Calculated properties

r2SCAN+rVV10 gives tetragonal LaSbTe [P4/nmm] a net magnetization of 0.00 Bohr magnetons per atom.

HSE predicts that trigonal Bi3Mg4Ba2Sb [P3m1] has a theoretical smallest direct gap of 1.27 eV.

r²SCAN predicts that the orthorhombic Rb3Te (010) surface [Pnma] has a surface energy of 0.12 J/m².

Boltzmann transport at a constant relaxation time (r2SCAN's bands fitted to HSE06's, with spin-orbit coupling) gives monoclinic Ni3Zn2O8 [C2/m] a conductivity effective mass m*c at 600 K for a hole concentration of 10²¹ cm⁻³ of 4.64 m_e, a thermopower at 600 K for hole doping of 10²¹ cm⁻³ within the constant scattering time approximation of 217 μV/K, a thermoelectric power factor (PF) anisotropy ratio, best/worst axis, with electron doping optimized for the best axis (T = 600 K) of 2.3, a ratio of the maximum p-type power factor along the best axis to the worst-axis power factor at the same carrier concentration and 600 K of 3.0, an electron complexity factor at 600 K and n = 10²¹ cm⁻³ of 2.8 and a Fermi surface complexity factor at a hole concentration of 10²¹ cm⁻³ and 600 K of 1.3.

r2SCAN+rVV10 predicts that orthorhombic SrCN2 [Pnma] has an enthalpy of formation of -1.01 eV/atom. Experiment gives SrCN2 (phase not stated) a formation enthalpy of -72.5 kcal/mol (298 K).

r²SCAN predicts that the orthorhombic MoV3N4 (102) surface [Fmm2] has a surface energy of 3.23 J/m².

r²SCAN gives the hexagonal V4CAs3 (10-12) surface [P63/mmc] a surface energy of 1.57 J/m².

r2SCAN+U gives orthorhombic NiNa5O4 [Pbca] a net magnetization of 0.00 Bohr magnetons per atom.

BSE on r2SCAN gives tetragonal Ag6SiO8S [I41/amd] an O K-edge linear dichroism of 0.90 Mb and an energy of the first O K-edge peak below the conduction band minimum (BSE) of -0.9 eV.

full matrix elements in PBEsol, on HSE06's bands gives alpha-ZrNI [Pmmn] (carriers: electrons) a full-matrix-element electron mobility of 77 cm² V⁻¹ s⁻¹.

r²SCAN gives monoclinic Ni9Li2Si3O16 [Cm] a shear modulus of 100 GPa and a modulus of elasticity in tension of 258 GPa.

Boltzmann equation in PET-MAD, on a structure that the potential relaxed and DFT didn't predicts that monoclinic PtGeIr2S4 [Cc] (temperature: 300) has a coherence fraction κC/κL at room temperature (MLIP, BTE) of 1.00 %, a four-phonon scattering fraction for heat-carrying phonons at room temperature (BTE, MLIP) of 3.0 %, a phonon mean free path at 50% cumulative lattice thermal conductivity at room temperature (BTE, machine-learning potential) of 106.5 nm, a 300 K lattice thermal conductivity (LTC) along a from the Peierls–Boltzmann equation using a machine-learned potential of 9.55 W/mK, a κL along b at room temperature (BTE, MLIP) of 13.57 W/mK and a c-axis lattice thermal conductivity at room temperature from the Boltzmann transport equation with a machine-learned potential of 13.80 W/mK.